formula  symmetry  case  theory  remark  result
β-Si3N4  -  N-on-Si antisite defect, charge +2, spin 1/2, about Cs symmetry, nucleus: N with 3 Si at 1.72 to 1.73 Å, 2.8 Å from the atom with the most spin, mean of 2 alike  HSE  -  ¹⁴N principal hyperfine coupling constant (smallest in magnitude) 0.27 MHz; intermediate-magnitude principal value of the ¹⁴N hyperfine tensor 0.30 MHz; largest-magnitude principal value of the ¹⁴N hyperfine tensor 3.76 MHz; part of the ¹⁴N hyperfine constant a_iso due to core-electron spin polarization -0.94 MHz
gaseous GaBr3(thf)⁺  -  doublet, cation of: tribromo(tetrahydrofuran)gallium  ωB97X-D3(BJ)  -  energy of zero-point vibrations 3.346 eV
CH3C* + O* → CH2C* + OH* on Mo(111)  -  -  harmonic transition-state theory on RPBE//rev-vdW-DF2  -  log10 of the forward rate constant in s⁻¹ at 200 °C, per site at unit coverages 4.8; log10 of the forward rate constant in s⁻¹ at 300 °C, per site at unit coverages 6.2; log10 of the forward rate constant in s⁻¹ at 400 °C, per site at unit coverages 7.1; log₁₀(k_−1/s⁻¹), reverse step, per site with θ = 1 for each reacting adsorbate, T = 300 °C 6.8
Nb2C  Pnma, #62  relaxed using the r2SCAN functional, b the shortest axis and a the longest  r²SCAN+SOC + Boltzmann transport with a constant mean free path  the same calculation in r2SCAN missed its lab check  295 K ordinary Hall coeff. (low field, B along a, − for electrons, + for holes) -13.4 ×10⁻¹⁰ m³/C; ordinary RH at 295 K (H ∥ b, low-field limit, negative if electron-like) -27.0 ×10⁻¹⁰ m³/C; low-field ordinary Hall coeff. (295 K, B ∥ c, n-type negative) -11.8 ×10⁻¹⁰ m³/C; 295 K ordinary Hall coeff. (low field, avg. over directions, − for electrons, + for holes) -17.4 ×10⁻¹⁰ m³/C
amorphous multicomponent oxide with In, Ga and Zn cations in a mole ratio of 4:2:3  -  O atom (bonded to 2 In and 1 Zn; 2.75 Å from the defect) at an O vacancy (charge +2; the missing O was bonded to 1 Ga and 2 Zn; nearest metals Zn at 2.0 Å, Ga at 2.1 Å, Zn at 2.3 Å, In at 3.5 Å and Ga at 3.6 Å)  r²SCAN  not checked against measurements; a learned potential made the glass; without the cell's charged background, about 0.2 eV higher per unit of positive charge; with the core hole its sign may differ  initial-state ΔBE(O 1s) vs. the O mean in the defect-free film -0.34 eV; initial-state O 1s core-level binding energy shift relative to the same atom in the defect-free structure 0.32 eV
TaC  Fm-3m, #225  randomly distributed substitutional W on Ta sites, 2.9 defects per 100 lattice sites, i.e. 6% of the Ta sublattice  r²SCAN on PBEsol geometries  -  approximate Ta share of the projected DOS at the Fermi level 77 %; approximate C share of the projected DOS at the Fermi level 15 %; approximate W share of the projected DOS at the Fermi level 8 %
C_i near the SiO2/4H-SiC interface, polar (0001) and (000-1) faces  -  2.4 Å into the 4H-SiC from interface 2, the C face, (000-1), of 4H-SiC against SiO2, bonded to 2 C at charge +2, bonded to 2 C + 2 Si at charge -2  HSE  one site in one model  net spin polarization N↑ − N↓ in charge state -2 0.00 μ_B; nearest-neighbor distance of the C atom, to C, charge state -2 1.527 Å; Q(C) from IAO analysis, charge state -2 -0.68 e
Ru  P6_3/mmc, #194  isolated [2-1-10] wire in vacuum, 1.21 nm in diameter,, 23 atoms per period  PBEsol on rescaled r²SCAN geometries  functionals differ widely on its moments; its moments gain little, and may vanish with more k-points  density of states at the Fermi level 1.22 states/(eV atom)
amorphous In-Ga-Zn oxide (In:Ga:Zn = 5:1:3)  -  O atom (bonded to 2 In and 2 Zn; 3.40 Å from the defect) at an O vacancy (charge 0; the missing O was bonded to 3 In and 1 Zn; nearest metals In at 1.7 Å, In at 1.8 Å, In at 2.7 Å, Zn at 2.7 Å and In at 3.6 Å)  r²SCAN  not checked against measurements; a learned potential made the glass; with the core hole its sign may differ  initial-state ΔBE(O 1s) vs. the O mean in the defect-free film 0.22 eV; initial-state O 1s core-level binding energy shift relative to the same atom in the defect-free structure -0.10 eV
polar orthorhombic HfO2  Pca2_1, #29  N on the O site paired with Al on the Hf site, lowest-energy configuration for each charge state  HSE  the supercell may bias an open shell's anisotropy; not checked against measurements  CTL (+3/+1) referenced to the valence band edge, cell volume changed hydrostatically by -1.5% 2.034 eV; CTL (+3/+1) referenced to the valence band edge, cell volume changed hydrostatically by +1.5% 2.057 eV; defect level E(+3/+1) − Ev, (001) biaxial strain of -2% 1.960 eV; defect level E(+3/+1) − Ev, (001) biaxial strain of +2% 2.115 eV; ε(+3/+1) − E_VBM under [100] uniaxial stress at -1% strain 2.011 eV; ε(+3/+1) − E_VBM under [100] uniaxial stress at +1% strain 2.072 eV
anatase TiO2 with 1 Y for Ti and 1 interstitial H in 8 formula units  -  lowest arrangement found, stress-free, space group P1, the ideal anatase cell's axes a ≤ b, single domain at 0 K and fixed strain  LDA  the same calculation in r2SCAN+rVV10 missed its lab check; functionals disagree over twofold along one direction; the cell is polar, so this may be a frozen ferroelectric's response  smallest principal component of the static permittivity tensor 23.0; median eigenvalue of the static permittivity tensor εs 34.2; largest principal component of the total (electronic + ionic) static dielectric tensor 44.1
Heusler AlHfCu2  -  -  RPBE  not checked against measurements  λe-ph 0.322; transport EPC constant λtr 0.363; ωln (log-averaged phonon frequency) 11.7 meV
Si-H cleavage by HF2⁻(aq) in Si(OH)2F-H  -  with 3 extra explicit water molecules and 1 M etchant, via an associative route  ωB97M-V/SMD//B3LYP-D4  this method missed its lab check  reactant complex (RC) electronic energy relative to infinitely separated reactants -56.1 kJ mol⁻¹; electronic energy of TS1 (Si–F bond formation) relative to the isolated reactants -44.5 kJ mol⁻¹; E_elec rel. to isolated reactants (INT, adduct) -66.6 kJ mol⁻¹; electronic energy of the second transition state (Si–H bond breaking with hydrogen transfer) with respect to the isolated reactants -6.6 kJ mol⁻¹; ΔE_elec of the product complex vs. separated reactants -145.8 kJ mol⁻¹
gas-phase oxidative addition Ru(acac)2(CO) + NH3 → RuH(acac)2(NH2)(CO)  -  acac: acetylacetonate  transition-state theory with Eckart tunneling on PBE0-D3(BJ)//ωB97X-D3(BJ)  the same calculation in ωB97M-V missed its lab check on rates; may be far slower at low pressure; the pair may be trapped as a complex  log10 k at 100 °C (high-pressure limit, k in cm³ molecule⁻¹ s⁻¹) -41.8; log10 k at 200 °C (high-pressure limit, k in cm³ molecule⁻¹ s⁻¹) -35.8; log10 k at 300 °C (high-pressure limit, k in cm³ molecule⁻¹ s⁻¹) -31.8; log10 k at 400 °C (high-pressure limit, k in cm³ molecule⁻¹ s⁻¹) -28.9
hydrogenated a-SiC containing 42 atom % H (Si40C44H60 supercell)  -  one NH3 molecule, at one cell's bottleneck, in a ring of 9 Si and 9 C atoms, centred 1.63 Å from the nearest atom of the undisturbed glass, closest contact H to H 1.81 Å, at the transition state  r²SCAN+rVV10  the glass is a bond-switching model  7th highest harmonic frequency from the guest-only partial Hessian 760 cm-1; 8th highest harmonic frequency from the guest-only partial Hessian 630 cm-1; 9th highest harmonic frequency from the guest-only partial Hessian 390 cm-1; 10th highest harmonic frequency from the guest-only partial Hessian 370 cm-1; 11th highest harmonic frequency from the guest-only partial Hessian 260 cm-1
(101)-oriented α-cristobalite SiO2 with 4.9 single surface silanol groups per square nanometer  -  etch step (*O)3Si(OH) + H3PO4(g) → (*O)2Si(OH)(OPO(OH)2) + *OH (H3PO4 breaking the Si-O back bond), periodic slab with a lateral area of 1.63 nm²  transition-state theory on RPBE//r²SCAN+rVV10  r2SCAN+rVV10 missed its lab check on barriers  log10 of the rate of passage through the TS in s⁻¹ per free site from the gas-phase reactant at 1 Torr and 250 °C -12.0; log10 of the rate of passage through the TS in s⁻¹ per free site from the gas-phase reactant at 1 Torr and 600 °C -7.4; log10 k (k in s⁻¹, reaction from the adsorbed state, 25 °C) -17.0; log10 k (k in s⁻¹, reaction from the adsorbed state, 250 °C) -4.5; log10 k (k in s⁻¹, reaction from the adsorbed state, 600 °C) 2.2
SiC  P6_3mc, #186  Si interstitial at the Si-core 30° basal Shockley partial dislocation, 4H polytype, Burgers vector 1/3⟨1-100⟩, line along ⟨11-20⟩, glide plane (0001), core structure: glide set, with its core atoms paired along the line, one defect per 12.3 Å of line  r²SCAN  this method missed its lab check in Si  Eb to the dislocation (Eb > 0 attractive), EF at midgap, q_core = +1, q_bulk = +2 2.10 eV; defect–dislocation interaction energy at defect charge q = +2, with attraction counted as positive 1.86 eV; defect–dislocation interaction energy at defect charge q = +1, with attraction counted as positive 2.91 eV; defect–dislocation interaction energy at defect charge q = 0, with attraction counted as positive 3.17 eV
ZnGaInO4  P2/m, #10  O monovacancy paired with Sn on the In site, In and O sites in an ordered cation arrangement, the In site with 6 O neighbours (mean distance 2.19 Å), the O site with 3 In + 1 Zn (mean distance 2.12 Å), net moment of 1 μB in charge state +2 and 0 μB in charge state +1  DD-r²SCAN  one charge is never the lowest (negative U); the pair isn't bound at some charges; such values missed their lab check  structural relaxation energy of the q = +2 state from the atomic positions of the q = +1 state 1.11 eV; Huang–Rhys S of the final charge state +2 after a vertical transition at the geometry of charge state +1 41; effective phonon frequency ħΩ for charge state +2 in the +2/+1 configuration coordinate diagram 23 meV; structural relaxation energy of the q = +1 state from the atomic positions of the q = +2 state 0.98 eV; Huang–Rhys S of the final charge state +1 after a vertical transition at the geometry of charge state +2 35; effective phonon frequency ħΩ for charge state +1 in the +2/+1 configuration coordinate diagram 23 meV
clean (110) surface of tungsten  -  reaction Mo(PhEt)2 → C16H19Mo* + H* (by C-H scission; Mo(PhEt)2 = bis(ethylbenzene)molybdenum) at a full inhibitor layer of pyridine (bound by pyridine → C5H4N* + ½ H2; 4.7 per nm²), in-plane cell area 1.48 nm², pressure of the gas 10 Pa  transition-state theory on optB88-vdW//r²SCAN+rVV10  not checked against measurements; a structure isn't fully relaxed; the inhibitors move aside, over an unknown barrier; with estimated vibrations  log10 of the reactive sticking probability at 250 °C -16.1
HfO2 on Ga-terminated GaAs(001)  -  O atom (bonded to 2 Hf at 1.90 to 1.98 Å with an angle of 146°; 2.2 Å into the amorphous HfO2 from the interface) in a stack  PBEsol ΔSCF on HSE06 geometries  atoms' shifts narrowly missed their lab check; one small model of the interface  O 1s CLS vs. mean BE inside a-HfO2 -0.39 eV; initial-state O 1s CLS (vs. a-HfO2 interior average) -0.31 eV; electronic relaxation contribution to the O 1s BE shift from the average over interior oxygen atoms of the amorphous HfO2 -0.08 eV
BaZrO3 with the perovskite structure  -  single-domain (111) film, 0% epitaxial strain, C2/c phase, pseudocubic setting a ≤ b ≤ c, T = 0 K, fixed strain  LDA  not checked against measurements; its symmetry isn't settled  ⟨εs⟩ 49.0; through-thickness static relative permittivity 47.9; static dielectric constant along a 49.8; b-axis static k value 50.2; static dielectric constant along c 47.1
gaseous Nb(SH)2⁺  -  triplet, cation of: bis(sulfanyl)niobium  ωB97X-D3(BJ)  -  r(Nb-S) (center to ligand) 2.257 Å; angle subtended at Nb by two S atoms 105 deg
cleavage of the VOBr–Br bond in gas-phase VOBr2  -  -  PBE0-D3(BJ)//ωB97X-D3(BJ)  not checked against measurements  bond cleavage energy at 0 K 3.36 eV
gaseous Si(NH3)  -  name: amminesilicon  ωB97M-V//ωB97X-D3(BJ)  -  Si 3p character of the excess-electron orbital in the fragmented anion 99 %; √⟨r²⟩ for the orbital holding the added electron in the fragmented anion 2.0 Å